Calculated properties

Mg₄Pt₂InSi (P6̄m2)
functional: r²SCAN
3p-projected electron count per Si site in the occupied bands: 3.6
occupied Si 3p band center relative to the Fermi level: -3.52 eV

La₂AgScTe₅ (Cmc2₁)
functional: r2SCAN+rVV10
4d-projected electron count per Ag site in the occupied bands: 9.8
centroid of the occupied Ag 4d PDOS (E_VBM = 0): -4.72 eV
5d-projected electron count per La site in the occupied bands: 1.9
4f-projected electron count per La site in the occupied bands: 0.2
centroid of the occupied La 4f PDOS (E_VBM = 0): -1.92 eV
3d-projected electron count per Sc site in the occupied bands: 1.7

CeNi4PdH7 (F-43m)
functional: r²SCAN
4d-projected electron count per Pd site in the occupied bands: 9.2
occupied Pd 4d band center relative to the Fermi level: -3.73 eV
1s-projected electron count per H site in the occupied bands: 1.2
occupied H 1s band center relative to the Fermi level: -7.16 eV

HfNbAl₆ (P4/mmm)
functional: r²SCAN
5d-projected electron count per Hf site in the occupied bands: 3.6
occupied Hf 5d band center relative to the Fermi level: -2.13 eV
4d-projected electron count per Nb site in the occupied bands: 4.7
occupied Nb 4d band center relative to the Fermi level: -2.19 eV
3p-projected electron count per Al site in the occupied bands: 2.1
occupied Al 3p band center relative to the Fermi level: -3.64 eV

LaGaAl₃ (I4mm)
functional: r²SCAN
4p-projected electron count per Ga site in the occupied bands: 2.3
occupied Ga 4p band center relative to the Fermi level: -3.30 eV
3p-projected electron count per Al site in the occupied bands: 2.0
occupied Al 3p band center relative to the Fermi level: -3.64 eV

CsK₂Cd₂Cl₇ (I4/mmm)
functional: r2SCAN+rVV10
5p-projected electron count per Cs site in the occupied bands: 6.0
centroid of the occupied Cs 5p PDOS (E_VBM = 0): -5.95 eV
3p-projected electron count per K site in the occupied bands: 6.0
centroid of the occupied K 3p PDOS (E_VBM = 0): -11.55 eV
4d-projected electron count per Cd site in the occupied bands: 10
centroid of the occupied Cd 4d PDOS (E_VBM = 0): -6.61 eV

Zr₄NbNi₄P₄ (I4/m)
functional: r²SCAN
4d-projected electron count per Zr site in the occupied bands: 3.2
occupied Zr 4d band center relative to the Fermi level: -2.71 eV
4d-projected electron count per Nb site in the occupied bands: 4.4
occupied Nb 4d band center relative to the Fermi level: -1.88 eV
3d-projected electron count per Ni site in the occupied bands: 8.9
occupied Ni 3d band center relative to the Fermi level: -2.19 eV

KAu(SO₄)₂ (P1̄)
functional: r²SCAN
2p-projected electron count per O site in the occupied bands: 4.8
centroid of the occupied O 2p PDOS (E_VBM = 0): -3.12 eV

Ba2Sr8Ca (C2/m)
functional: r²SCAN
5p-projected electron count per Ba site in the occupied bands: 6.0
occupied Ba 5p band center relative to the Fermi level: -14.61 eV

TiIrCuZn (F4̄3m)
functional: r²SCAN
3d-projected electron count per Ti site in the occupied bands: 3.0
occupied Ti 3d band center relative to the Fermi level: -2.52 eV
5d-projected electron count per Ir site in the occupied bands: 8.2
occupied Ir 5d band center relative to the Fermi level: -3.16 eV
3d-projected electron count per Cu site in the occupied bands: 9.7
occupied Cu 3d band center relative to the Fermi level: -3.53 eV

Cu(NO₃)₂ (P1̄)
functional: r2SCAN+U+rVV10
3d-projected electron count per Cu site in the occupied bands: 9.2
centroid of the occupied Cu 3d PDOS (E_VBM = 0): -3.53 eV
2p-projected electron count per N site in the occupied bands: 1.8
centroid of the occupied N 2p PDOS (E_VBM = 0): -8.28 eV
2p-projected electron count per O site in the occupied bands: 4.5
centroid of the occupied O 2p PDOS (E_VBM = 0): -3.76 eV

BiRuS (P21/c)
functional: r²SCAN
3p-projected electron count per S site in the occupied bands: 4.3
centroid of the occupied S 3p PDOS (E_VBM = 0): -4.70 eV

MgHgTe2 (I-42d)
functional: r2SCAN+rVV10
5d-projected electron count per Hg site in the occupied bands: 10
centroid of the occupied Hg 5d PDOS (E_VBM = 0): -6.51 eV
5s-projected electron count per Te site in the occupied bands: 1.9
centroid of the occupied Te 5s PDOS (E_VBM = 0): -10.71 eV
5p-projected electron count per Te site in the occupied bands: 5.1
centroid of the occupied Te 5p PDOS (E_VBM = 0): -1.86 eV

K₅Ti₂S₆ (C2/c)
functional: r2SCAN+rVV10
3p-projected electron count per K site in the occupied bands: 6.0
centroid of the occupied K 3p PDOS (E_VBM = 0): -14.10 eV
3d-projected electron count per Ti site in the occupied bands: 2.7
centroid of the occupied Ti 3d PDOS (E_VBM = 0): -2.70 eV
3p-projected electron count per S site in the occupied bands: 5.0
centroid of the occupied S 3p PDOS (E_VBM = 0): -2.66 eV

K₂IrAgH₆ (P3̄m1)
functional: r²SCAN
1s-projected electron count per H site in the occupied bands: 1.3
centroid of the occupied H 1s PDOS (E_VBM = 0): -2.75 eV

K₂NiPd₃F₁₂ (P1)
functional: r2SCAN+U
2p-projected electron count per F site in the occupied bands: 5.6
centroid of the occupied F 2p PDOS (E_VBM = 0): -4.45 eV

Ba₅In₃Ga₂Sn (P6̄m2)
functional: r²SCAN
5p-projected electron count per Ba site in the occupied bands: 6.0
occupied Ba 5p band center relative to the Fermi level: -14.19 eV
5s-projected electron count per In site in the occupied bands: 1.2
occupied In 5s band center relative to the Fermi level: -5.42 eV
5p-projected electron count per In site in the occupied bands: 2.4
occupied In 5p band center relative to the Fermi level: -2.63 eV

Ba2ScAlS5 (Cmc21)
functional: r2SCAN+rVV10
5p-projected electron count per Ba site in the occupied bands: 6.0
centroid of the occupied Ba 5p PDOS (E_VBM = 0): -11.54 eV
3d-projected electron count per Sc site in the occupied bands: 1.6
3p-projected electron count per Al site in the occupied bands: 1.7
3p-projected electron count per S site in the occupied bands: 5.1
centroid of the occupied S 3p PDOS (E_VBM = 0): -1.59 eV

Cs₃KTh₂S₆ (C2/m)
functional: r2SCAN+rVV10
5p-projected electron count per Cs site in the occupied bands: 6.0
centroid of the occupied Cs 5p PDOS (E_VBM = 0): -7.96 eV
3p-projected electron count per K site in the occupied bands: 6.0
centroid of the occupied K 3p PDOS (E_VBM = 0): -12.33 eV
6d-projected electron count per Th site in the occupied bands: 2.2
5f-projected electron count per Th site in the occupied bands: 0.6

PtGeF₆ (C2/m)
functional: r2SCAN+rVV10
5d-projected electron count per Pt site in the occupied bands: 8.3
centroid of the occupied Pt 5d PDOS (E_VBM = 0): -1.02 eV
4s-projected electron count per Ge site in the occupied bands: 0.5
centroid of the occupied Ge 4s PDOS (E_VBM = 0): -9.76 eV
4p-projected electron count per Ge site in the occupied bands: 0.7
centroid of the occupied Ge 4p PDOS (E_VBM = 0): -6.92 eV

Pd₆AgAu₃ (P2₁/m)
functional: r²SCAN
4d-projected electron count per Pd site in the occupied bands: 9.4
occupied Pd 4d band center relative to the Fermi level: -2.05 eV
4d-projected electron count per Ag site in the occupied bands: 9.8
occupied Ag 4d band center relative to the Fermi level: -4.14 eV
5d-projected electron count per Au site in the occupied bands: 9.7
occupied Au 5d band center relative to the Fermi level: -3.86 eV

Ac2AgIrO8 (P-1)
functional: r²SCAN
5d-projected electron count per Ir site in the occupied bands: 5.9
occupied Ir 5d band center relative to the Fermi level: -5.67 eV
2p-projected electron count per O site in the occupied bands: 4.7
occupied O 2p band center relative to the Fermi level: -2.81 eV

MnPd₂Au₂ (C2/m)
functional: r²SCAN
3d-projected electron count per Mn site in the occupied bands: 5.4
occupied Mn 3d band center relative to the Fermi level: -3.33 eV
4d-projected electron count per Pd site in the occupied bands: 9.5
occupied Pd 4d band center relative to the Fermi level: -2.49 eV
5d-projected electron count per Au site in the occupied bands: 9.7
occupied Au 5d band center relative to the Fermi level: -4.52 eV

Cu₂SiSe₂S (Cmc2₁)
functional: r²SCAN
3d-projected electron count per Cu site in the occupied bands: 9.8
centroid of the occupied Cu 3d PDOS (E_VBM = 0): -2.07 eV
3p-projected electron count per Si site in the occupied bands: 2.2
4p-projected electron count per Se site in the occupied bands: 4.7
centroid of the occupied Se 4p PDOS (E_VBM = 0): -3.89 eV
3p-projected electron count per S site in the occupied bands: 4.6

CsAgMn2Cl6 (C2/c)
functional: r2SCAN+U+rVV10
3p-projected electron count per Cl site in the occupied bands: 5.7
centroid of the occupied Cl 3p PDOS (E_VBM = 0): -2.66 eV

Dy3CuGeS7 (P63)
functional: r²SCAN
3p-projected electron count per S site in the occupied bands: 4.7
centroid of the occupied S 3p PDOS (E_VBM = 0): -2.78 eV

C₁₃H₁₃N₃O₄ (P2₁)
functional: r2SCAN+rVV10
2p-projected electron count per N site in the occupied bands: 3.3
centroid of the occupied N 2p PDOS (E_VBM = 0): -7.45 eV

Ni₂PtS₆ (C2/m)
functional: r2SCAN+rVV10
3d-projected electron count per Ni site in the occupied bands: 8.4
centroid of the occupied Ni 3d PDOS (E_VBM = 0): -3.25 eV
5d-projected electron count per Pt site in the occupied bands: 8.2
centroid of the occupied Pt 5d PDOS (E_VBM = 0): -4.50 eV
3p-projected electron count per S site in the occupied bands: 4.4
centroid of the occupied S 3p PDOS (E_VBM = 0): -3.68 eV

C₃H₈ON₂ (Fdd2)
functional: r2SCAN+rVV10
2p-projected electron count per C site in the occupied bands: 2.7
centroid of the occupied C 2p PDOS (E_VBM = 0): -5.36 eV
1s-projected electron count per H site in the occupied bands: 0.7
centroid of the occupied H 1s PDOS (E_VBM = 0): -5.96 eV
2p-projected electron count per O site in the occupied bands: 4.8
centroid of the occupied O 2p PDOS (E_VBM = 0): -2.88 eV

C₈H₉BF₅NS (P1̄)
functional: r2SCAN+rVV10
2p-projected electron count per N site in the occupied bands: 3.5
centroid of the occupied N 2p PDOS (E_VBM = 0): -6.42 eV
3p-projected electron count per S site in the occupied bands: 4.2
centroid of the occupied S 3p PDOS (E_VBM = 0): -1.77 eV
2p-projected electron count per F site in the occupied bands: 5.2
centroid of the occupied F 2p PDOS (E_VBM = 0): -6.47 eV

AgCuSn₂S₄ (Fmm2)
functional: r²SCAN
5p-projected electron count per Sn site in the occupied bands: 1.9
3p-projected electron count per S site in the occupied bands: 4.7
occupied S 3p band center relative to the Fermi level: -3.96 eV

C₄H₄CuO₆ (P2₁2₁2)
functional: r2SCAN+rVV10
3d-projected electron count per Cu site in the occupied bands: 9.2
centroid of the occupied Cu 3d PDOS (E_VBM = 0): -2.15 eV
1s-projected electron count per H site in the occupied bands: 0.5
centroid of the occupied H 1s PDOS (E_VBM = 0): -6.61 eV
2p-projected electron count per C site in the occupied bands: 2.0
centroid of the occupied C 2p PDOS (E_VBM = 0): -6.44 eV